Calculated properties

zinc-blende BP (space group F-43m) was studied in PET-OMAD-S (machine-learned potential), where its shear modulus (Hill average) equals 133.5 GPa, its Young's modulus (Hill average) equals 313.0 GPa, its elastic constant C11 equals 299.8 GPa, its elastic constant C12 equals 89.20 GPa and its elastic constant C44 equals 156.4 GPa. In experiments on it, the shear modulus is 136 GPa, the Young's modulus is 324 GPa, the C11 is 315 GPa (zincblende), the C12 is 100 GPa (zincblende, 298 K, Brillouin scattering) and the C44 is 160 GPa (293 K). Within PET-MAD-S 1.6 (machine-learned potential), Ta3W3C5 (space group Cm) is found to have a shear modulus (Hill average) of 149.5 GPa, a Young's modulus (Hill average) of 386.9 GPa, a highest zone-centre vibration of the computed cell of 682.5 cm⁻¹, a Poisson's ratio (Hill average) of 0.294, a longitudinal speed of sound in a polycrystal of 5.762 km/s and a transverse speed of sound in a polycrystal of 3.114 km/s. Within SevenNet-l3i5 (machine-learned potential), Pb2TiVO6 (space group P4/mmm) is found to have a shear modulus (Hill average) of 69.41 GPa, a Young's modulus (Hill average) of 182.4 GPa, an elastic constant C11 of 227.7 GPa, an elastic constant C12 of 122.1 GPa, an elastic constant C13 of 127.8 GPa and an elastic constant C33 of 263.5 GPa. Mn₃Ni₃AsP₂ (space group No. 174) was studied in MACE-MPA-0 (machine-learned potential), where its shear modulus (Hill average) equals 72.45 GPa, its Young's modulus (Hill average) equals 180.9 GPa, its elastic constant C11 equals 223.9 GPa, its elastic constant C12 equals 55.26 GPa, its elastic constant C13 equals 85.94 GPa and its elastic constant C33 equals 176.7 GPa. NaGaSSe (space group No. 156) was studied in MACE-MPA-0 (machine-learned potential), where its shear modulus (Hill average) equals 19.32 GPa, its Young's modulus (Hill average) equals 50.81 GPa, its elastic constant C11 equals 90.70 GPa, its elastic constant C12 equals 46.99 GPa, its elastic constant C13 equals 17.15 GPa and its elastic constant C33 equals 76.78 GPa. Pb2BiSb3O6S6 (space group P1) was studied in DFT (PBEsol), where its shear modulus (Hill average) equals 23.92 GPa, its Young's modulus (Hill average) equals 63.79 GPa, its highest zone-centre vibration of the computed cell equals 533.5 cm⁻¹, its Poisson's ratio (Hill average) equals 0.333, its longitudinal speed of sound in a polycrystal equals 3.939 km/s and its transverse speed of sound in a polycrystal equals 1.970 km/s. B1 ScN was studied in r2SCAN+rVV10, where its shear modulus (Hill average) equals 170.6 GPa, its Young's modulus (Hill average) equals 404.8 GPa, its elastic constant C11 equals 428.3 GPa, its elastic constant C12 equals 108.7 GPa, its elastic constant C44 equals 178.1 GPa and its Poisson's ratio (Hill average) equals 0.186. Within MACE-MPA-0 (machine-learned potential), LiNbO3-type MgTiO₃ is found to have a shear modulus (Hill average) of 75.70 GPa, a Young's modulus (Hill average) of 195.3 GPa, an elastic constant C11 of 296.7 GPa, an elastic constant C12 of 116.6 GPa, an elastic constant C13 of 83.86 GPa and an elastic constant C33 of 245.8 GPa. cubic perovskite BaTiO₃ was studied in DFT (PBEsol), where its shear modulus (Hill average) equals 117.9 GPa, its Young's modulus (Hill average) equals 289.4 GPa, its elastic constant C11 equals 312.9 GPa, its elastic constant C12 equals 109.0 GPa, its elastic constant C44 equals 129.9 GPa and its Poisson's ratio (Hill average) equals 0.227. When it is measured, the Young's modulus is 120 GPa (cubic, ceramic, above Tc), the C11 is 214 GPa (cubic), the C12 is 140 GPa (cubic) and the C44 is 119 GPa (cubic). When BaTiO3 (tetragonal, P4mm) is measured, the shear modulus is 67 GPa (polycrystal, 293 K) and the Poisson's ratio is 0.332 (polycrystal, 293 K, isotropic average from single-crystal data). Ni₂Cu₅ (space group No. 12) was studied in PET-OMat-S (machine-learned potential), where its shear modulus (Hill average) equals 62.60 GPa, its Young's modulus (Hill average) equals 166.3 GPa, its Poisson's ratio (Hill average) equals 0.329, its longitudinal speed of sound in a polycrystal equals 5.210 km/s, its transverse speed of sound in a polycrystal equals 2.632 km/s and its elastic Debye temperature equals 390.1 K. Within PET-OMat-S (machine-learned potential), Ca₃CdN₂I₂ (space group No. 35) is found to have a shear modulus (Hill average) of 7.03 GPa, a Young's modulus (Hill average) of 19.60 GPa and a highest zone-centre vibration of the computed cell of 491.3 cm⁻¹. Within SevenNet-0+D3(BJ) (machine-learned potential), TaNb₅O₁₅ (space group No. 1) is found to have a shear modulus (Hill average) of 43.98 GPa, a Young's modulus (Hill average) of 115.5 GPa, a highest zone-centre vibration of the computed cell of 905.8 cm⁻¹, an energy of mixing from Ta2O5 and Nb2O5 in the Cm structure of -3.907 meV/atom, a Poisson's ratio (Hill average) of 0.313 and a longitudinal speed of sound in a polycrystal of 5.529 km/s.